Q: What does r²SCAN+U give for RbMnHfF₇ (No. 63)?
A: The B_0 is 68 GPa.

Q: What does AMSET (on r²SCAN's bands) give for BaAs2O6 (P-31m) (wavelength: 193, thickness: 2000, diameter: 80, bias: 5, gap: HSE06, bands: semilocal)?
A: The photodiode electron mobility μ_n is 29.8 cm²/(V s) and the photodiode hole mobility μ_h is 1.4 cm²/(V s).

Q: What does r2SCAN meta-GGA give for TiTa₃Re₄ (No. 229)?
A: The ρ is 17.43 g/cm3, the E_hull (compound itself excluded from the hull) is 0 meV atom⁻¹, the cohesive energy per atom is 7.85 eV/atom and the electronic density of states at the Fermi level N(E_F) is 0.60 per eV per atom.

Task: estimate the r²SCAN+U result for MnTiSiO5 (P-1).
Answer: theoretical E_g^dir 2.56 eV

Task: estimate the r²SCAN+rVV10 result for Li₂Sr₅Ca₁₀Si₄S₁₈ (No. 156).
Answer: theoretical E_P at the smallest direct gap 1.42 eV

Task: estimate the Boltzmann equation in PET-MAD, on a structure that the potential relaxed and DFT didn't result for ZnGa₂GeN₄ (No. 31) (temperature: 300).
Answer: relative weight of the Wigner coherence term in κ_lat at 300 K (BTE with an ML interatomic potential) 0.25 %, 4-phonon scattering normalised by total scattering for heat-transporting modes at 300 K (phonon Boltzmann equation, MLFF) 3.0 %, thermal-conductivity-weighted median phonon mean free path at 300 K from the BTE with a machine-learning interatomic potential 526.8 nm, a-axis lattice thermal conductivity at 300 K (BTE, machine-learned potential) 89.19 W/(m·K), b-axis lattice thermal conductivity at 300 K (machine-learned interatomic potential, phonon BTE) 95.20 W/(m·K) and lattice thermal conductivity along the c axis at 300 K (BTE, MLIP) 96.26 W/(m·K)

Task: estimate the r²SCAN+rVV10 result for CsRbGa₂O₄ (No. 61).
Answer: magnetic moment per atom 0.00 μB per atom

Task: estimate the r2SCAN meta-GGA result for MgSiBP₃ (No. 9).
Answer: ρ 2.49 g/cm3, E_hull (compound itself excluded from the hull) 143 meV atom⁻¹ and cohesive energy per atom 4.16 eV/atom